At the DFT-r2SCAN level, the (331) surface of CuAuSn (space group F-43m) shows a surface energy of 0.84 J/m2. At the DFT-r2SCAN level, a (041) slab of orthorhombic Y-Pt-In compound Y$_{2}$Pt$_{3}$In$_{5}$ (space group Cmc2$_{1}$, No. 36) shows a surface energy of 1.12 J/m2. According to DFT-r2SCAN, the (001) surface of Sr3Au8Sn3 (space group Pnnm) has a surface energy of 0.76 J/m2. According to r²SCAN+rVV10, the (100) surface of MgIn2GeN4 (space group Pmn21) has a surface energy of 1.87 J/m2.